- CaNiSn3 [Cmmm]: DFT-r2SCAN unscreened plasma energy of the conduction electrons 4.11 eV, lowest principal unscreened plasma frequency 2.36 eV, lowest plasmon energy 13.57 eV, total solar absorptance of an opaque surface 45 %, T_lum (film thickness 10 nm) 23 %, spectral width of the indefinite-permittivity range 0.00 eV